Compound  Symmetry  Functional  Remark  Energy of mixing from AgZn5 and AgMg5 in the P-62m structure [meV/atom]
AgMgZn4 intermetallic  #174  DFT-PBEsol  doubtful: the cell and its end members may not have kept one structure  -26.94